Simulation summary

GdGe2Ru2 (I4/mmm), -1% (001) biaxial strain / PBEsol / lattice strain Δd/d_0 of the (001) planes: 1.087 %
CsAgO (I4/mmm), -2% biaxial strain in the (001) plane / PBE / lattice strain Δd/d_0 of the (001) planes: 1.461 %
Ge2Th3 (P4/mbm), -2.25% (001) biaxial strain / r²SCAN / lattice strain Δd/d_0 of the (001) planes: 2.189 %
Cu2GeTe4Zn (I-42m), +2.4% (001) biaxial strain / LDA / lattice strain Δd/d_0 of the (001) planes: -2.962 %
AgInSe2 (P4/nmm), +1.5% (001) biaxial strain / PBEsol / lattice strain Δd/d_0 of the (001) planes: -2.014 %
FeNi6Pt (P4/mmm), +4.5% (001) biaxial strain / PBEsol / lattice strain Δd/d_0 of the (001) planes: -5.794 %
NaMgAs (P4/nmm), -1.5% biaxial strain in the (001) plane / PBEsol / lattice strain Δd/d_0 of the (001) planes: 0.875 %
rutile-type O2Ru, -1.2% (001) biaxial strain / PBEsol / lattice strain Δd/d_0 of the (001) planes: 0.908 %
BaSr2Sn3O9 (P4/mmm), -3% biaxial strain in the (001) plane / PBEsol / lattice strain Δd/d_0 of the (001) planes: 1.833 %
Cu3O8Sn5 (P4mm), -2.25% (001) biaxial strain / rev-vdW-DF2 / lattice strain Δd/d_0 of the (001) planes: 2.283 %
GeLi2S4Sr (I-42m), -1.6% (001) biaxial strain / LDA / lattice strain Δd/d_0 of the (001) planes: 1.832 %
GeO4Th (I41/a), +1.5% (001) biaxial strain / r²SCAN / lattice strain Δd/d_0 of the (001) planes: -1.507 %
MgO6Sn5 (P4mm), +1.5% (001) biaxial strain / r2SCAN+D3(BJ) / lattice strain Δd/d_0 of the (001) planes: -1.450 %
ordered PbS0.5Se0.5 (P4/nmm), -1.5% (001) biaxial strain / r²SCAN / lattice strain Δd/d_0 of the (001) planes: 0.327 %
BaO4RuSr (I4mm), -1.5% (001) biaxial strain / PBEsol / lattice strain Δd/d_0 of the (001) planes: 1.017 %
CoFe9Pd2 (P4/mmm), +0.75% (001) biaxial strain / PBEsol / lattice strain Δd/d_0 of the (001) planes: -1.158 %
AlNaTe2 (I4/mcm), -1.5% (001) biaxial strain / PBEsol / lattice strain Δd/d_0 of the (001) planes: 0.441 %
anatase O2Ti (I41/amd), +2.4% (001) biaxial strain / PBE / lattice strain Δd/d_0 of the (001) planes: -3.158 %
Hg3ZnSe2TeS (Pm), -2% biaxial strain in the (001) plane / PBEsol / lattice strain Δd/d_0 of the (001) planes: 1.783 %
NbO6RuSr2 (I4/m), +1.5% (001) biaxial strain / PBEsol / lattice strain Δd/d_0 of the (001) planes: -0.883 %
Ge2HfO8Zr (I-4), -1.5% (001) biaxial strain / PBE / lattice strain Δd/d_0 of the (001) planes: 1.367 %
BaNi2PAs (I4mm), +0.5% biaxial strain in the (001) plane / PBEsol / lattice strain Δd/d_0 of the (001) planes: -0.667 %
MgZnO2 (P-4m2), -0.5% biaxial strain in the (001) plane / PBE / lattice strain Δd/d_0 of the (001) planes: 0.755 %
PdSe (P42/m), -3% (001) biaxial strain / PBE / lattice strain Δd/d_0 of the (001) planes: 3.203 %